Q: What does LDA give for Ba2 O9 Sn3 Sr1 in P-3m1, No. 164?
A: The mixing enthalpy with respect to Pm-3m BaSnO3 and Pm-3m SrSnO3 is 1.068 meV per atom.

Task: estimate the PBE result for Ba1 O9 Sn3 Sr2 in P-3m1, No. 164 (remark: doubtful: the cell and its end members may not have kept one structure).
Answer: mixing enthalpy with respect to Pm-3m BaSnO3 and Pm-3m SrSnO3 1.499 meV per atom